1. reaction Ni(dmap)2(g) + 2 SiH3N(CH3)2(g) → NiSi2(s) + CH3N(CH3)CH2C(CH3)O(g) + CH3CHCH2(g) + 3 CH3NCH2(g) + 4 H2(g) + H2O(g), dmap: 1-dimethylamino-2-propoxide: RPBE//rev-vdW-DF2 (remark: this method missed its lab check, putting depositions too far uphill) reaction energy from total electronic energies 1.57 eV, reaction free energy at 200 °C with each gas at 1 bar -4.32 eV, reaction free energy at 300 °C with each gas at 1 bar -5.39 eV, reaction free energy at 400 °C with each gas at 1 bar -6.46 eV
2. amorphous In-Zn oxide (In:Zn = 1:1), In atom (bonded to 6 O; 3.48 Å from the defect) at an O vacancy (charge 0; the missing O was bonded to 1 In and 3 Zn; nearest metals Zn at 1.4 Å, Zn at 1.8 Å, Zn at 1.9 Å, In at 2.3 Å and Zn at 3.0 Å): LAK on r2SCAN geometries (remark: such values missed their lab check, which had only other elements; a learned potential made the glass; the sign means little, as η is near 1) ¹¹⁵In quadrupole coupling C_Q (eQV_zz/h) 244 MHz
3. amorphous In-Zn oxide (In:Zn = 1:2), In atom (neighbours O at 2.04, 2.12, 2.16, 2.19 and 2.20 Å; nearest metal Zn at 3.03 Å; 3.57 Å from the defect) at an O vacancy holding two H (charge +1; as two H on metals; the missing O was bonded to 2 In and 2 Zn; nearest metals Zn at 1.9 Å, In at 2.1 Å, In at 2.3 Å, Zn at 3.0 Å and Zn at 3.4 Å): r2SCAN (remark: a learned potential made the glass; this form is never the stable one in HSE06) integrated s spin density within the atom's PAW sphere -0.001 electrons, p spin population ρp inside the atom's PAW sphere -0.001 electrons, local d spin magnetization in the PAW sphere 0.001 electrons
4. amorphous Al₂O₃ with 7.2 OH/nm², reaction O-H* + MoO2Cl2 → O-MoO2Cl* + HCl at a full inhibitor layer of CF3COOH (bound by CF3COOH + OH* → C2O2F3* + H2O; 3.6 per nm²), less one molecule per cell,, slab cell with a surface area of 1.11 nm²: HSE06-D3(BJ)//r2SCAN+rVV10 (remark: not checked against measurements; one patch of a glass that a learned potential made; the slab has a lower form) transition-state energy relative to the separated reactants -0.37 eV, reaction barrier from the adsorbed state 0.82 eV, ΔEr for forming the adsorbed products from the non-interacting reactants -0.76 eV, E(separated products) − E(separated reactants) -0.38 eV
5. amorphous InGaZnO₄ with 6.9 OH/nm², reaction O-H* + Si2Cl6 → O-Si(SiCl3)Cl2* + HCl (first ligand exchange; SiCl3 = trichlorosilyl), lateral cell area of 1.16 nm²: HSE06-D3(BJ)//r2SCAN+rVV10 (remark: not checked against measurements; a more strongly bound state lies off this path; one patch of a glass that a learned potential made) ΔE_ads before reaction (negative if bound) -1.48 eV
6. clean GaN(101̄0) surface, surface N atom (bonded to H and 3 Ga; level with the adsorbate-free surface's top heavy atom) beside reacted EtSH (split into C2H5S (on Ga) and H (on N)), adsorption density 1.01 nm⁻²: r2SCAN+rVV10 (remark: other products may be lower) r(N-H) 1.02 Å, minimum N–Ga bond length 1.93 Å, largest bond length d(N–Ga) 1.97 Å
7. Ru(0001) with a quarter monolayer of atomic oxygen adsorbed at hcp hollows in a (2×2) arrangement, Cl atom (bonded to Al, and to Ru of the surface) of intact adsorbed AlMe2Cl, adsorption density 0.99 nm⁻²: r2SCAN ΔSCF on r2SCAN+rVV10 geometries (remark: not checked against measurements) core-level Cl 2p3/2 binding-energy shift (relative to Cl bonded to Al in gaseous AlMe2Cl, after adding the adsorbate-free surface's work function) -1.73 eV, initial-state part of the Cl 2p3/2 shift (relative to Cl bonded to Al in gaseous AlMe2Cl, after adding the adsorbate-free surface's work function) 1.07 eV, final-state (screening) part of the Cl 2p3/2 shift (relative to Cl bonded to Al in gaseous AlMe2Cl, after adding the adsorbate-free surface's work function) -2.80 eV
8. CoSi₂ in Fm3̄m, #225, fluorite structure, (001)[100] shear, other stress components relaxed: r2SCAN (remark: past the first instability in r2SCAN) shear stress (true) at 28% applied shear strain 14.0 GPa, shear stress (true) at 29.1% applied shear strain 14.2 GPa, shear stress (true) at 30.3% applied shear strain 14.1 GPa, shear stress (true) at 31.5% applied shear strain 13.6 GPa
9. silicon (100)-(2×1) surface, dimer dangling bonds each saturated by one H, reaction Si-H* + MoOCl4 → Si-MoOCl3* + HCl (ligand exchange on a hydrogen-ended surface), lateral cell area of 1.18 nm²: rev-vdW-DF2//r2SCAN+rVV10 (remark: not checked against measurements; a higher saddle may lie on the way; the path was followed in a higher electronic state) transition-state energy relative to the separated reactants 0.32 eV, reverse reaction barrier relative to the adsorbed product state 0.37 eV
10. (CH₃)₃CNH₂* → (CH₃)₃CNH* + H* on Mo(110): harmonic transition-state theory on r2SCAN+rVV10//rev-vdW-DF2 (remark: the same calculation in rev-vdW-DF2 missed its lab check on barriers) decadic logarithm of the forward rate coefficient in s⁻¹ at 200 °C 7.2, decadic logarithm of the forward rate coefficient in s⁻¹ at 300 °C 8.2, decadic logarithm of the forward rate coefficient in s⁻¹ at 400 °C 8.9, log10 of the reverse rate constant in s⁻¹ at 300 °C, per site at unit coverages -0.9, common logarithm of the reaction probability per molecule striking the surface from the gas at 300 °C 0.0
11. an extra Cl atom in amorphous Ta4N5, in one cell, at the most stable site, with nearby atoms Ta 2.38, Ta 2.45, Ta 2.48, N 2.68 Å away: r2SCAN (remark: a most stable site has a host atom moved to another place, and a lower one may have been missed; a learned potential made the glass) Bader effective charge of Cl -0.65 e, approximate V̄_Cl per atom 17.8 Å³, largest displacement of any host atom (here N) 2.21 Å
12. a-In–Ga–Zn–O with cation ratio In:Ga:Zn = 1:1:2, In atom (neighbours O at 2.06, 2.10, 2.28 and 2.33 Å; H at 1.72 Å; nearest metal Zn at 3.06 Å; 1.72 Å from the defect) at an O vacancy holding two H (charge +2; as one H on metal and a hydroxyl; the missing O was bonded to 2 In and 2 Zn; nearest metals In at 2.0 Å, Zn at 2.5 Å, In at 2.8 Å, Zn at 3.1 Å and Zn at 3.5 Å): HSE06 on r2SCAN geometries (remark: such values missed their lab check, which had only other elements; a learned potential made the glass; the sign means little, as η is near 1) ¹¹⁵In quadrupole coupling C_Q (eQV_zz/h) -372 MHz, asymmetry parameter of the nuclear quadrupole interaction 0.95
13. silicon nitride wet-etch step in which aqueous H₃O⁺ breaks the Si-N bond of the model cluster Si(OH)₃-NH₂ by acid hydrolysis, 4 extra explicit H2O, [etchant] = 1 M, associative pathway: ωB97M-V/C-PCM//B3LYP-D4 (remark: this method missed its lab check; the change with temperature is unreliable; ωB97M-V's Si-N barriers are far below those from measured etch rates) log10 of the per-bond transition state theory rate in s⁻¹ at 80 °C in 1 M etchant 8.7, log10 of the per-bond transition state theory rate in s⁻¹ at 160 °C in 1 M etchant 9.4
14. interstitial H in amorphous In-Ga-Zn-O with an In:Ga:Zn atomic ratio of 2:2:1, 168-atom supercell, sample 6: HSE06 (relaxed in HSE06) (remark: a learned potential made the glass; the activation energy is too high, to judge by measurements; corrected for the glass's own relaxation) effective long-range hopping barrier with the deepest site as energy zero, charge +1 1.25 eV
15. TiSi in Pnma, randomly placed Si atoms on Ti sites, 12.0 per 100 lattice sites, or 24% of the Ti sites: LDA on PBEsol geometries (remark: the lattice partly rebuilt itself on relaxing) N(EF) 0.52 states/(eV atom)
16. Rh on free-standing pristine graphene under +6% biaxial strain (tensile): RPBE on r2SCAN+rVV10 geometries (remark: the same calculation in r2SCAN+rVV10 missed its lab check) depth of the deepest binding site below the free-atom energy (positive if bound) 1.53 eV, saddle-point energy for permeation relative to the free atom 2.93 eV
17. a free-standing (0001) film of 8 cation layers cut from layered hexagonal (P63/mmc) AlN, indexed on a 3.3 × 3.3 × 4.1 Å cell, bare: PBEsol on r2SCAN+rVV10 geometries (remark: not checked against measurements) surface energy (mean of both faces) 0.95 J m-2, relative energy (bulk P63mc wurtzite taken as zero) 323.1 meV per cation, energy of the crystal that it was cut from relative to the bulk wurtzite (P63mc) phase 183.6 meV per cation, absolute vacuum-level difference between the two surfaces 0.00 eV
18. surface reaction of acac ligands with adsorbed N2H4 to adsorbed Hacac and NH2NH on Rh(111), Hacac: acetylacetone (enol), acac: acetylacetonate: r2SCAN+rVV10//rev-vdW-DF2 (remark: not checked against measurements; the slab's lower magnetic state isn't used) surface reaction energy ΔE, each adsorbate in its own cell -0.32 eV
19. CoCp2 adsorbed on TiN(111), with a full layer of NH in the places of the next N, coverage 1.08 per nm², intact: r2SCAN+rVV10 (remark: an idealized termination) nearest nonbonded approach of adsorbate C to surface H 2.53 Å, largest Δr(Co–C) upon adsorption 0.042 Å, largest change in carbon-carbon bond length on adsorption -0.020 Å
20. a free-standing (010) film of 6 cation layers cut from polar orthorhombic (Pca21) HfO2, polar axis c, in-plane lattice relaxed, with areas as cut, bare: one-shot HSE06 on r2SCAN+rVV10 orbitals and geometries (remark: not checked against measurements; the k-mesh can miss a band edge) Eea relative to the bulk conduction-band edge (mean of both sides) 2.42 eV
21. a-In–Ga–Zn–O with cation ratio In:Ga:Zn = 2:1:2, O atom (bonded to 2 Ga and 2 Zn at 1.88 to 2.12 Å), defect-free, melt-quenched sample 2: r2SCAN (remark: such values missed their lab check; a learned potential made the glass) ¹⁷O quadrupole coupling C_Q (eQV_zz/h) -3.00 MHz, asymmetry parameter of the nuclear quadrupole interaction 0.50
22. CH₃NH* → CH₂NH* + H* on the Si-terminated (101̄1) surface of hexagonal MoSi₂: rev-vdW-DF2 (remark: this method missed its lab check) activation energy (Ea) relative to the adsorbed reactant state 1.38 eV
23. the Σ5 (430)/(100)[001] asymmetric tilt grain boundary in CsCl-type IrAl: r2SCAN (remark: not checked against measurements) specific grain boundary energy 1.522 J m-2, excess volume per unit area 0.51 Å
24. gaseous InH2(NMe3), name: dihydrido(trimethylamine)indium: ωB97M-V//ωB97X-D3(BJ) In(5p) character of the hole left by vertical ionisation 55 %, In(5s) character of the hole left by vertical ionisation 21 %, H(1s) character of the hole left by vertical ionisation 15 %, contribution from outside the free atoms' occupied shells to the orbital emptied by vertical ionisation 7 %, hole-orbital RMS radius (vertical ionisation) 1.9 Å